## LaYAsS (space group R3m, rhombohedral)
r2SCAN+rVV10 results
As 4p orbital occupancy per atom: 3.8
E$_F$-referenced center of mass of the occupied As 4p partial DOS: -2.86 eV
S 3p orbital occupancy per atom: 4.6
E$_F$-referenced center of mass of the occupied S 3p partial DOS: -4.86 eV

## Tl$_3$LaAc$_2$Te$_6$ (space group C2/m, monoclinic)
r2SCAN+rVV10 results
Tl 6s orbital occupancy per atom: 1.9
normalized first moment of the occupied Tl 6s projected density of states about the VBM: -4.77 eV
Tl 6p orbital occupancy per atom: 1.0
La 5d orbital occupancy per atom: 1.8
La 4f orbital occupancy per atom: 0.2
normalized first moment of the occupied La 4f projected density of states about the VBM: -1.37 eV

## CaRh$_6$Ge$_3$Sb (space group P-6m2, hexagonal)
DFT-r2SCAN results
Rh 4d orbital occupancy per atom: 8.5
E$_F$-referenced center of mass of the occupied Rh 4d partial DOS: -2.59 eV
Ge 4s orbital occupancy per atom: 1.4
E$_F$-referenced center of mass of the occupied Ge 4s partial DOS: -9.24 eV
Ge 4p orbital occupancy per atom: 2.7
E$_F$-referenced center of mass of the occupied Ge 4p partial DOS: -3.81 eV

## ZrCoIrZn (space group F-43m)
DFT-r2SCAN results
Zn 3d orbital occupancy per atom: 10
E$_F$-referenced center of mass of the occupied Zn 3d partial DOS: -6.93 eV

## Ca$_3$Ag$_2$Ge$_2$ (space group Pbcm, orthorhombic)
DFT-r2SCAN results
Ag 4d orbital occupancy per atom: 9.8
E$_F$-referenced center of mass of the occupied Ag 4d partial DOS: -5.29 eV
Ge 4s orbital occupancy per atom: 1.7
E$_F$-referenced center of mass of the occupied Ge 4s partial DOS: -8.37 eV
Ge 4p orbital occupancy per atom: 4.1
E$_F$-referenced center of mass of the occupied Ge 4p partial DOS: -1.98 eV

## Sr2MgPt4Sn3 (space group P-4m2)
DFT-r2SCAN results
Pt 5d orbital occupancy per atom: 9.2
E$_F$-referenced center of mass of the occupied Pt 5d partial DOS: -3.31 eV
Sn 5s orbital occupancy per atom: 1.5
E$_F$-referenced center of mass of the occupied Sn 5s partial DOS: -7.83 eV
Sn 5p orbital occupancy per atom: 3.1
E$_F$-referenced center of mass of the occupied Sn 5p partial DOS: -3.29 eV

## SrCa$_3$Sn$_2$ (space group Pmc2$_1$, orthorhombic)
DFT-r2SCAN results
Sn 5s orbital occupancy per atom: 1.7
normalized first moment of the occupied Sn 5s projected density of states about the VBM: -6.67 eV
Sn 5p orbital occupancy per atom: 4.5
normalized first moment of the occupied Sn 5p projected density of states about the VBM: -1.17 eV

## SrLaRh$_2$Al$_4$ (space group Amm2, orthorhombic)
DFT-r2SCAN results
La 5d orbital occupancy per atom: 2.1
E$_F$-referenced center of mass of the occupied La 5d partial DOS: -2.25 eV
La 4f orbital occupancy per atom: 0.2
E$_F$-referenced center of mass of the occupied La 4f partial DOS: -1.60 eV
Rh 4d orbital occupancy per atom: 8.6
E$_F$-referenced center of mass of the occupied Rh 4d partial DOS: -2.73 eV

## Ca$_2$InSbP (space group P2$_1$/m, monoclinic)
r2SCAN+rVV10 results
In 5s orbital occupancy per atom: 1.2
E$_F$-referenced center of mass of the occupied In 5s partial DOS: -6.11 eV
In 5p orbital occupancy per atom: 2.1
Sb 5s orbital occupancy per atom: 1.8
E$_F$-referenced center of mass of the occupied Sb 5s partial DOS: -9.27 eV
Sb 5p orbital occupancy per atom: 4.0

## InPt₄Sm (space group F-43m, No. 216)
DFT-r2SCAN results
Sm 5d orbital occupancy per atom: 2.2
E$_F$-referenced center of mass of the occupied Sm 5d partial DOS: -3.54 eV
Pt 5d orbital occupancy per atom: 9.0
E$_F$-referenced center of mass of the occupied Pt 5d partial DOS: -3.50 eV
In 5s orbital occupancy per atom: 1.3
E$_F$-referenced center of mass of the occupied In 5s partial DOS: -5.57 eV

## InSnSb (space group R3m, rhombohedral)
r2SCAN+rVV10 results
In 5s orbital occupancy per atom: 1.4
E$_F$-referenced center of mass of the occupied In 5s partial DOS: -4.86 eV
In 5p orbital occupancy per atom: 1.6
Sn 5s orbital occupancy per atom: 1.5
E$_F$-referenced center of mass of the occupied Sn 5s partial DOS: -7.02 eV
Sn 5p orbital occupancy per atom: 2.4

## Sr$_2$LaGaSe$_5$ (space group Cmc2$_1$, orthorhombic)
r2SCAN+rVV10 results
Se 4p orbital occupancy per atom: 4.9
normalized first moment of the occupied Se 4p projected density of states about the VBM: -1.59 eV